The etch step CF4(g) → CF3 (on 1 Pd) + F (on 3 Pd) (CF4 breaking its C-F bond) on clean Pd(111) slab (1.05 nm² cell) was studied in r²SCAN+rVV10 (remark: not checked against measurements; r2SCAN+rVV10's magnetism here may be an artefact), where its activation energy E$_{a}$, referenced to the adsorbed state equals 2.24 eV, its ΔE$_{TS}$ (relative to the separated reactants) equals 1.97 eV, its barrier height for the reverse reaction equals 1.94 eV and its overall activation energy, taken as the largest climb from any state to a later one equals 2.24 eV.
an isolated Ni⁰–Rb⁰ atom pair (lowest electronic state found, head-on collision, by centre-of-mass energy) was studied in scalar-relativistic LDA (remark: not checked against measurements), where its internuclear separation at closest approach for E = 1000 eV equals 0.586 Å and its internuclear separation at closest approach for E = 3000 eV equals 0.4077 Å.